1. PdNi3Ir4Ge3Si5 [Pm]: PBE (remark: doubtful: it includes the strain energy of another functional's geometry) alloy formation enthalpy from the Pm parent compounds Ir4Ni4Ge3Si5 and Ir4Pd4Ge3Si5 4.586 meV atom⁻¹